Simulation summary

Calculations on tetragonal Tl2ZrBr6 (space group P4/mnc) with r2SCAN meta-GGA yield a r2SCAN electronic dielectric constant of 4.46.
With r2SCAN meta-GGA, we obtain for monoclinic TlBiO2 (space group P2/c) a r2SCAN electronic dielectric constant of 5.43.
With r2SCAN meta-GGA, we obtain for BiSCl (space group R-3m) a r2SCAN electronic dielectric constant of 7.20.
Calculations on tetragonal bismuth oxytelluride (Bi2O2Te) (space group I4/mmm) with r2SCAN meta-GGA yield a r2SCAN electronic dielectric constant of 13.31.
With r2SCAN meta-GGA, we obtain for monoclinic CaScO2Cl (space group C2/m) a r2SCAN electronic dielectric constant of 3.30.
With r2SCAN meta-GGA, we obtain for tetragonal BaBr2·2H2O (space group I4mm) a r2SCAN electronic dielectric constant of 2.78.
Calculations on rhombohedral UWO6 (space group R-3) with r2SCAN meta-GGA yield a r2SCAN electronic dielectric constant of 6.63.
Calculations on C11H9O10 (space group R-3) with r2SCAN meta-GGA yield a r2SCAN electronic dielectric constant of 1.96.
With r2SCAN meta-GGA, we obtain for trigonal calcium iodide (CaI2) (space group P-3m1) a r2SCAN electronic dielectric constant of 3.60.
Calculations on orthorhombic LiBiO2 (space group Ibam) with r2SCAN meta-GGA yield a r2SCAN electronic dielectric constant of 4.96.
Calculations on monoclinic SrCl2·2H2O (space group C2/c) with r2SCAN meta-GGA yield a r2SCAN electronic dielectric constant of 2.72.
With r2SCAN meta-GGA, we obtain for β-magnesium molybdate a r2SCAN electronic dielectric constant of 3.17.
With r2SCAN meta-GGA, we obtain for rhombohedral lithium hexafluoroaurate (LiAuF6) (space group R-3) a r2SCAN electronic dielectric constant of 2.76.
Calculations on orthorhombic rubidium germanium bromide (RbGeBr3) (space group Pna21) with r2SCAN meta-GGA yield a r2SCAN electronic dielectric constant of 4.06.
Calculations on α-beryllium sulphate with r2SCAN meta-GGA yield a r2SCAN electronic dielectric constant of 2.39.
With r2SCAN meta-GGA, we obtain for tetragonal Y2PoO2 (space group I4/mmm) a r2SCAN electronic dielectric constant of 7.27.